Computed values

| crystal | symmetry | system | experiment | theory | remark | calculated smallest direct gap [eV] |
|---|---|---|---|---|---|---|
| Ag2SeO4 | Fddd | (001) surface, 9.4 Å film | - | HSE06 | - | 2.658 |
| ordered Ga0.6Al0.4As | I-4m2 | - | Ga0.6Al0.4As (alloy, F-43m): band gap 1.92 eV (film, 296 K, band-edge photoluminescence peak energy, composition by AES) | TM | - | 1.258 |
| SrS3 (strontium trisulfide) | P-42_1m | (100) surface plane, 16.6 Å film | - | HSE06 | - | 2.392 |
| Pt3Se4Te2 | Cm | isolated sheet, 2 layers | - | vdW-DF3-opt2 | doubtful: the gap is so narrow that the bands may be crossed or inverted | 0.221 |
| Mg2RuH6(111) | Fm-3m | 15.2 Å film | - | SCAN | - | 3.586 |
| KCuSe(11-20) | P6_3/mmc | 8.2 Å film | - | HSE06 | - | 2.415 |
| SnPtS3Se | Cm | isolated sheet, 1 layer | - | r²SCAN-L | - | 1.853 |
| BeZnTe2 | I-42d | - | - | HSE06 | - | 2.854 |
| Sc2Ga3AlN6 | Cmmm | - | - | r²SCAN+rVV10 | - | 1.363 |
| BeTl2SiTe4 | I-42m | - | - | HSE06 | - | 0.904 |
| Hf3S5Te | P31m | isolated sheet, 4 layers | - | rVV10 | - | 1.170 |
| CaAl2Te4(100) | P4/nbm | 12.0 Å film | - | HSE06 | - | 2.478 |
| FrTl2Cl3(100) | I4/mmm | 7.0 Å film | - | N12-SX | - | 3.758 |
| LiO2 (lithium superoxide) | Pbca | (001) surface plane, 11.0 Å film | - | vdW-DF-cx | - | 0.355 |
| CdZn2STe2(100) | I-4m2 | 6.3 Å film | - | HISS | - | 2.293 |
| Mg3BN3 (magnesium boronitride) | P6_3/m | (0001) surface plane, 11.2 Å film | - | HSE06 | - | 3.264 |